DFT (r2SCAN) gives As5P3 [P3m1, No. 156] (remark: doubtful: it includes the strain energy of another functional's geometry) a mixing enthalpy (reference states: P and As, both in space group P-3m1) of 37.61 meV/atom.

PET-MAD-S 1.6 (machine-learned potential) predicts that chalcopyrite ZnSnN2 [I-42d] (+0.5% biaxial strain in the (001) plane) has a lowest optical-branch frequency at the BZ center (negative for an imaginary mode) of 147.1 cm-1.

DFT (LDA) gives TaAuPtNi [I-4m2, No. 119] an average DOS within approximately ±0.2 eV of the Fermi level of 0.708 states/eV per atom and a Fermi-surface average of vF of 2.706 10⁵ m/s.

optB86b-vdW predicts that Si2CGe [Pmm2, No. 25] ([010] axis strained uniaxially by -0.75%) has an average DOS within approximately ±0.2 eV of the Fermi level of 0.097 states/eV per atom, an elastic strain energy of 0.386 meV/atom and an applied uniaxial stress (σ > 0 for tension) of -1.227 GPa.

DFT (r2SCAN) predicts that TlScCl2F4 [C2/m] has a volume of 18 Å^3/atom.

DFT (r2SCAN) predicts that Cd2Al2O5 [Ima2, No. 46] (lattice parameters set to Ca2Al2O5 values) (remark: without LO-TO splitting) has a maximum zone-center phonon frequency (no LO-TO splitting) of 784 cm-1.

DFT (r2SCAN) predicts that Zn2InAl3O8 [R-3m] has an a-axis lattice constant of 5.785 Å, a lattice constant c of 14.82 Å, a mass density of 5.274 g/cm3 and a mean nearest-neighbour distance of 1.943 Å.

PET-MAD-S 1.6+D3(BJ) (machine-learned potential) predicts that NaGeSb [P3m1] has an elastic tensor component C44 of 15.88 GPa, a νH of 0.256, a longitudinal wave velocity of the polycrystalline aggregate of 3.556 km s⁻¹, a transverse sound velocity vt of the polycrystalline aggregate of 2.038 km s⁻¹ and a Debye temperature from elastic constants of 225.6 K.

DFT (PBEsol) gives Nb4VCN4 [P-6m2, No. 187] a volume of 10 Å^3/atom.

DFT (r2SCAN) gives Mg3CaO4 [Cmmm, No. 65] a lowest optical-branch frequency at the BZ center (negative for an imaginary mode) of 208.2 cm-1.

PET-OMat-S (machine-learned potential) gives In5Sb3Te3 [Pmm2, No. 25] a highest Γ-point phonon frequency of the simulation cell of 174.7 cm-1.

HSE06+D3(BJ) predicts that CdBr2 [R-3m, No. 166] has a volume of 28 Å^3/atom.